Calculated properties

We ran HSE06 ΔSCF on r2SCAN+rVV10 geometries on an O atom (bonded to C, and to 2 Hf of the surface; accepting an H bond from O) of intact adsorbed CO2 on hydroxylated monoclinic HfO2(001), with 7.6 bridging OH per nm² (coverage 0.95 per nm²) (remark: its lab check passed, but had no case like this; a bond of the surface opens) and found that its core-level O 1s binding energy (from the vacuum level of the adsorbate-free surface, calibrated to one measured line) is 536.86 eV and its core-level O 1s binding-energy shift (relative to the substrate's own line) is 1.55 eV.
When the reaction O-Ni(acac)* + H2O → O-Ni(OH)* + Hacac (co-reactant's ligand exchange; following O-H* + Ni(acac)2 → O-Ni(acac)* + Hacac; the grafted Ni is bonded to one O and one OH of the surface) on SiO2(101) surface (α-cristobalite) bearing 4.9 OH/nm² as single silanols (surface supercell of 1.63 nm²) is calculated with transition-state theory on RPBE//r2SCAN+rVV10 (remark: r2SCAN+rVV10 missed its lab check on barriers; the saddle may be that of another motion), the log10 of the rate of crossing the barrier in s⁻¹ (from the gas at 1 Torr, per free site, 100 °C) is -18.2, the log10 of the rate of crossing the barrier in s⁻¹ (from the gas at 1 Torr, per free site, 200 °C) is -13.9, the log10 of the rate of crossing the barrier in s⁻¹ (from the gas at 1 Torr, per free site, 300 °C) is -11.1, the log10 of the rate of crossing the barrier in s⁻¹ (from the gas at 1 Torr, per free site, 400 °C) is -9.1 and the log10 of the rate constant of crossing the barrier in s⁻¹ (from the adsorbed state, 100 °C) is -9.4.